## intermetallic Mg2Zr2Pd3 (R3m)
r²SCAN results
perceptual lightness L*: 76
CIE a*: -3
CIELAB b*: 8
C* value in CIELAB color space: 9

## intermetallic Zr2Co3Ga (P63/mmc)
r²SCAN results
perceptual lightness L*: 82
CIE a*: -1
CIELAB b*: -2
C* value in CIELAB color space: 2

## ordered HfGa0.5Al0.5 (P21/m)
r²SCAN results
perceptual lightness L*: 74
CIE a*: 1
CIELAB b*: 4
C* value in CIELAB color space: 4

## intermetallic CaLaPtGa (Amm2)
r²SCAN results
perceptual lightness L*: 76
CIE a*: 7
CIELAB b*: 7
C* value in CIELAB color space: 10

## CuAgIn (Ima2)
r²SCAN results
perceptual lightness L*: 90
CIE a*: 0.00
CIELAB b*: 0.00
C* value in CIELAB color space: 0.00

## Mg3Cu4Ge2 (P-62m)
r²SCAN results
perceptual lightness L*: 84
CIE a*: -3
CIELAB b*: 11
C* value in CIELAB color space: 11

## intermetallic La3Cu9Zn2 (Immm)
r²SCAN results
perceptual lightness L*: 82
CIE a*: 1
CIELAB b*: 7
C* value in CIELAB color space: 7

## Hf2TaInC2 (hafnium tantalum indium carbide) (P63/mmc)
r²SCAN results
perceptual lightness L*: 79
CIE a*: -2
CIELAB b*: 6
C* value in CIELAB color space: 7